Calculated properties

Formula & Space group & Theory & Mean atomic volume [Å³ per atom] \\
\hline
In2LuAlS6 & R3 & LDA & 20.5 \\